First-principles data

At the LC-ωPBE-D3(BJ)/SMD//B3LYP-D4 with no outer waters and a literature proton hydration energy level, the aqueous half-reaction [Ru(NH3)5(H2O)2]⁴⁺ + e⁻ ⇌ [Ru(NH3)5(H2O)]³⁺ + H2O (remark: the same calculation in ωB97M-V/SMD missed its lab check; the method's mean absolute error on like measurements is 0.44 V) shows a standard redox potential (vs. SHE) of 2.85 V.
According to r2SCAN-D4/SMD//B3LYP-D4 with 12 explicit outer waters, the half-cell reaction [GeCl₃(OH)₂]⁻ + 2 H⁺ + 2 e⁻ ⇌ [GeCl₃]⁻ + 2 H₂O (aqueous) (remark: the method's mean absolute error on like measurements is 0.30 V) has a standard redox potential (vs. SHE) of -0.08 V.
At the r2SCAN-D4/SMD//B3LYP-D4 with no outer waters and a literature proton hydration energy level, the aqueous half-reaction [TiCl(OH)3(H2O)2] + e⁻ ⇌ [TiCl(OH)3(H2O)2]⁻ (remark: the same calculation in ωB97M-V/SMD missed its lab check; the method's mean absolute error on like measurements is 0.26 V) shows a standard redox potential (vs. SHE) of -1.38 V.
According to r2SCAN-D4/SMD//B3LYP-D4 with no outer waters and a literature proton hydration energy, the one-electron reduction of aqueous [TiOCl₂(H₂O)₃] to [TiCl₂(OH)₂(H₂O)₂]⁻ (remark: the same calculation in ωB97M-V/SMD missed its lab check; the method's mean absolute error on like measurements is 0.26 V; a structure keeps a stray imaginary mode) has a standard redox potential (vs. SHE) of -0.82 V.